{"compound": "boron-doped silicon (Fd-3m) with a substitutional dopant concentration of 7.7×10²⁰ cm⁻³ (1.56 at.%)", "system": "regularly spaced neutral dopants, constrained to the pristine r2SCAN cell, no SO coupling", "method": "HSE06 on r2SCAN geometries", "remark": "this method missed its lab check", "calculated Eg(doped) − Eg(undoped), taken between host-like band edges [eV]": -0.039}
{"compound": "the aqueous cleavage of the Si-O bond of Si(OSiH3)3-OH (a cluster model of SiO2) by HF2⁻ with NH4⁺", "system": "3 further explicit waters, etchant at 1 mol/L, its parts already together, associative path", "method": "ωB97M-V/SMD//B3LYP-D4", "remark": "this method missed its lab check", "ΔG of the product complex vs. separated reactants (25 °C) [kJ/mol]": -0.6}
{"compound": "Cl_O in amorphous In-Ga-Zn-O (In:Ga:Zn = 2:1:1)", "method": "HISS", "remark": "a learned potential made the glass; not checked against measurements; some of its traps are shallow in r2SCAN, and may ionise in a larger cell", "site-to-site variation (standard deviation) of the +1/-1 defect level [eV]": 0.38}
{"compound": "aqueous cleavage of the Si-Si bond of SiF-Si under the dimer of a nine-atom cage cut from Si(100) and capped with H (a cluster model of silicon) by water", "system": "direct reaction in pure water with 3 more waters included explicitly, no intermediate adduct", "method": "ωB97M-V/C-PCM//B3LYP-D4", "remark": "this method missed its lab check; the change with temperature is unreliable; a structure keeps a stray imaginary mode; the vibrations don't confirm a saddle; a lower path may exist", "log10 of the reaction rate per bond in 1/s from the Eyring equation for pure water at 80 °C": -4.8, "log10 of the reaction rate per bond in 1/s from the Eyring equation for pure water at 160 °C": -3.1}
{"compound": "CO (one molecule) on hexagonal bilayer SiO2 (free-standing, no defects)", "method": "transition-state theory on r2SCAN+rVV10", "remark": "not checked against measurements; rough, by a factor of ten or more; no tunnelling", "base-10 logarithm of the membrane-crossing rate per opening in s⁻¹ from the gas phase at 1 bar and 25 °C": -7.0, "log10 of the pre-exponential term of the membrane-crossing rate in s⁻¹ per pore, from feed gas at 1 bar and 25 °C": 3.8, "base-10 logarithm of the membrane-crossing rate per opening in s⁻¹ from the gas phase at 1 bar and 400 °C": -0.4, "log10 of the pre-exponential term of the membrane-crossing rate in s⁻¹ per pore, from feed gas at 1 bar and 400 °C": 4.4}
{"compound": "Hf0.5Zr0.5O2 in the antipolar orthorhombic phase, space group Pbca (No. 61)", "system": "-3% biaxial strain relative to the polar phase's (001) plane, lowest-energy orientation for this phase, one Hf16Zr16O64 SQS cell", "method": "DFT (PBEsol)", "remark": "not checked against measurements", "ΔE relative to the polar Pca2_1 film [meV per formula unit]": -88.2}
{"compound": "a-In–Ga–Zn–O with cation ratio In:Ga:Zn = 5:1:3", "system": "O atom (of those within 4 Å) whose 1s level changes most at an O vacancy holding two H (charge 0)", "method": "r2SCAN ΔSCF", "remark": "not checked against measurements; a learned potential made the glass; some sites include a lasting rearrangement of the glass", "mean O 1s binding energy of 4 sites minus that of all O atoms in the defect-free film [eV]": -0.11, "lowest of 4 site-resolved oxygen 1s binding-energy shifts, with the oxygen mean in the defect-free film taken as zero [eV]": -0.93, "O 1s core-level binding energy shift relative to the O average in the defect-free film (maximum over 4 sites) [eV]": 0.38, "dispersion (1 s.d.) of oxygen 1s core-level shifts among 4 sites [eV]": 0.58}
{"compound": "fluorinated cubic bixbyite In2O3(111) (initial bridging F density 3.4 nm⁻²) at an adsorbed HF coverage of 2.3 nm⁻²", "system": "1.78 nm^2 surface supercell", "method": "r2SCAN+rVV10", "remark": "a rebuilt layer, which a real surface needn't reach", "valence band edge of the slab, referenced to the vacuum level [eV]": -7.45, "absolute conduction band edge energy of the slab (vacuum scale) [eV]": -5.57}
{"compound": "a-In–Ga–Zn–O with cation ratio In:Ga:Zn = 5:1:6", "system": "In atom (bonded to 6 O; 3.56 Å from the defect) at an O vacancy holding two H (charge 0; as two H on metals; the missing O was bonded to 1 In and 3 Zn; nearest metals Zn at 1.9 Å, Zn at 1.9 Å, In at 2.1 Å, Zn at 2.2 Å and In at 3.6 Å)", "method": "r2SCAN meta-GGA", "remark": "not checked against measurements; a learned potential made the glass; with the core hole its sign may differ", "initial-state In 1s core-level binding energy shift relative to the In average in the defect-free film [eV]": -0.49, "In 1s BE shift (initial state only, same atom, defective minus pristine) [eV]": -0.01}
{"compound": "polar orthorhombic (Pca21) Hf0.5Zr0.5O2 with La on 3.12% of the cation sites, Y on 3.12% of the cation sites and compensating vacancies on 1.56% of the O sites", "system": "stress-free, one quasi-random Hf15Zr15LaYO63 cell", "method": "HSE06 on r2SCAN+rVV10 geometries", "remark": "not checked against measurements", "calculated energy band gap (counting any defect levels) [eV]": 4.93}
{"compound": "gaseous Co(CO)(NO)(SMe2)⁺", "system": "doublet, cation of: carbonyl(dimethyl sulfide)(nitrosyl)cobalt", "method": "ωB97X-D3(BJ)", "Hirshfeld partial charge on cobalt [e]": 0.26, "CO ligand charge (Hirshfeld) [e]": 0.19, "Hirshfeld charge on the nitrosyl ligand [e]": 0.15, "Hirshfeld charge on the dimethyl sulfide ligand [e]": 0.41, "Hirshfeld spin population ρ_spin(Co)": 1.81, "Hirshfeld spin on the bound CO": 0.00}
{"compound": "a single Co adatom on one layer of pseudomorphic Au on Ru(0001)", "method": "transition-state theory on PBEsol with r2SCAN+rVV10's prefactor", "remark": "not checked against measurements; the added element's arrangement is assumed", "site-to-site jump frequency per path along the easiest direction at 25 °C [s⁻¹]": 4.7e+10, "site-to-site jump frequency per path along the easiest direction at 100 °C [s⁻¹]": 1e+11}
{"compound": "Cl-terminated Si(100)-(2×1) (one Cl per dimer atom)", "system": "etch step (*Si)2(*SiCl)SiCl + HCl(g) → (*Si)2SiCl2 + *SiHCl (HCl breaking the Si-Si dimer bond; biaxially strained by -2%), supercell cross-section 1.14 nm²", "method": "RPBE//r2SCAN+rVV10", "remark": "not checked against measurements", "pre-reaction adsorption energy (negative = favorable) [eV]": 0.04, "ΔE (separated reactants → product) [eV]": 1.11}
{"compound": "a-In–Ga–Zn–O with cation ratio In:Ga:Zn = 1:1:4", "system": "O atom (bonded to 1 Ga and 3 Zn; 2.89 Å from the defect) at interstitial H (charge -1; as H on metal; nearest metals Ga at 1.5 Å, In at 2.3 Å, Zn at 2.5 Å, Zn at 2.5 Å and Zn at 3.1 Å)", "method": "r2SCAN meta-GGA", "remark": "such values missed their lab check; a learned potential made the glass; usually not the lowest form at this charge; includes a lasting rearrangement of the glass", "NQCC C_Q for ¹⁷O [MHz]": -3.27, "asymmetry parameter of the nuclear quadrupole interaction": 0.61}
{"compound": "one Kr atom on free-standing monolayer h-BN with a triangular nine-atom hole (six B and three N) whose 9 rim atoms each carry one H", "method": "transition-state theory on RPBE-D3(0) on r2SCAN+rVV10 geometries", "remark": "not checked against measurements; rough, by a factor of ten or more; no tunnelling", "base-10 logarithm of the membrane-crossing rate per opening in s⁻¹ from the gas phase at 1 bar and 25 °C": 3.7, "base-10 logarithm of the membrane-crossing rate per opening in s⁻¹ from the gas phase at 1 bar and 400 °C": 5.2}
{"compound": "SiFI3 on the Ru/Si-terminated CsCl-type RuSi(110) surface", "method": "RPBE//rev-vdW-DF2", "remark": "the same calculation in rev-vdW-DF2 missed its lab check; some starts fell apart, so it may be short-lived", "adsorption energy (negative values indicate binding) [eV]": 0.27, "formation energy w.r.t. HF(g) + SiH4(g) + HI(g) + H2(g) [eV]": -2.54}
{"compound": "WOF adsorbed on the W (110) facet", "method": "r2SCAN+rVV10//rev-vdW-DF2", "remark": "the same calculation in rev-vdW-DF2 missed its lab check", "adsorption energy (negative values indicate binding) [eV]": -6.50, "formation energy w.r.t. W(s) + HF(g) + H2O(g) + H2(g) [eV]": -2.39}
{"compound": "AlH(CH3)2Cl* + CoCl* → AlH(CH3)Cl* + Co(CH3)Cl* step on the (110) surface of CoAl with mixed Al/Co termination", "method": "harmonic transition-state theory on RPBE//rev-vdW-DF2", "remark": "the program warned about an electronic state; a lower minimum lies just before the saddle; only an estimate, as no saddle converged; further bonds break past the saddle", "log10 k_fwd (s⁻¹ per site, unit coverages) at 200 °C": 1.5, "log10 k_fwd (s⁻¹ per site, unit coverages) at 300 °C": 3.3, "log10 k_fwd (s⁻¹ per site, unit coverages) at 400 °C": 4.5}
{"compound": "amorphous In-Ga-Zn oxide (In:Ga:Zn = 1:3:2)", "system": "Ga atom (bonded to 5 O; 3.84 Å from the defect) at an O vacancy holding one H (charge +1; as H on metal; the missing O was bonded to 2 In, 1 Ga and 1 Zn; nearest metals In at 2.1 Å, In at 2.2 Å, Ga at 2.2 Å, Zn at 2.6 Å and Zn at 3.6 Å)", "method": "r2SCAN meta-GGA", "remark": "not checked against measurements; a learned potential made the glass; without the cell's charged background, about 0.2 eV higher per unit of positive charge; with the core hole its sign may differ", "initial-state Ga 1s core-level binding energy shift relative to the Ga average in the defect-free film [eV]": 0.47, "Ga 1s BE shift (initial state only, same atom, defective minus pristine) [eV]": 0.09}
{"compound": "bare TiN(100)", "system": "inhibitor layer of acetylacetone (enol) (bound by Hacac → C5H7O2* + ½ H2), 1.78 nm² cell", "method": "rev-vdW-DF2//r2SCAN+rVV10", "remark": "r2SCAN+rVV10 missed its lab check on layers' densities and losses; its electronic state is in doubt", "reaction energy per molecule for raising the grafting density from 0 to 0.6 nm⁻² [eV]": -1.87, "reaction energy per molecule for raising the grafting density from 0.6 to 1.1 nm⁻² [eV]": -2.01, "reaction energy per molecule for raising the grafting density from 1.1 to 1.7 nm⁻² [eV]": -2.09, "reaction energy per molecule for raising the grafting density from 1.7 to 2.2 nm⁻² [eV]": -2.08, "reaction energy per molecule for raising the grafting density from 2.2 to 2.8 nm⁻² [eV]": -1.99, "reaction energy per molecule for raising the grafting density from 2.8 to 3.4 nm⁻² [eV]": -1.48}
{"compound": "aqueous oxidation of the Si-H bond of SiH(SiH3)2-H (a cluster model of silicon) by H2O2 with HF", "system": "3 additional explicit water molecules, 1 M preassociated etchant, single-step oxidation", "method": "ωB97M-V/SMD//B3LYP-D4", "remark": "this method missed its lab check", "ΔGRC relative to isolated reactants (T = 25 °C) [kJ/mol]": 28.5, "ΔG of the product complex vs. separated reactants (25 °C) [kJ/mol]": -386.6}
{"compound": "amorphous Si3N4 with 4.3×10¹⁴ cm⁻² NH2 and 4.3×10¹⁴ cm⁻² NH", "system": "reaction C5HF6O2* + H* → Hhfac at a full inhibitor layer of hexafluoroacetylacetone (enol) (bound by Hhfac + NH2* → C5HO2F6* + NH3; 1.7 per nm²), simulation cell cross-section 1.16 nm²", "method": "rev-vdW-DF2//r2SCAN+rVV10", "remark": "r2SCAN+rVV10 missed its lab check on layers' densities and losses; its edge-sharing tetrahedra may be unusually reactive; one patch of a glass that a learned potential made; the slab has a lower form", "activation energy Ea [eV]": 3.54, "E_rxn, adsorbed final state [eV]": 3.11, "ΔE_rxn (separated products) [eV]": 3.77, "by-product desorption energy [eV]": 0.66}
{"compound": "amorphous WO3 (a proxy for native W oxide) versus amorphous HfO2 at OH surface densities of 4.1 and 6.7 nm⁻² respectively", "system": "initial uptake of MoO2Cl2 after the inhibitor acetylacetone (enol) (100 Pa; a full layer wherever it stays), at 10 Pa precursor", "method": "transition-state theory on rev-vdW-DF2//r2SCAN+rVV10 (no better than guessing on published processes)", "remark": "this method missed its lab check on sticking probabilities; first steps on ideal surfaces, not a film's selectivity; one patch of a glass that a learned potential made; the limits are for a further step that takes 1 s or no time; this approach missed its lab check on selectivity; uptake on HfO2 is rough; uptake on oxidised W is rough", "lower-bound estimate of the decadic logarithm of the uptake-rate ratio of oxidised W to HfO2 at 250 °C": 5.8, "upper end of the estimated range of log10 of the oxidized W to HfO2 uptake rate ratio at 250 °C": 8.0}
{"compound": "I atom transfer from adsorbed SiFI3 to the Si-terminated C54-TiSi2(111) surface, leaving SiFI2*", "method": "RPBE//rev-vdW-DF2", "remark": "the reactant is unbound in this method, so this means little", "transition-state energy relative to the adsorbed reactant [eV]": 0.17}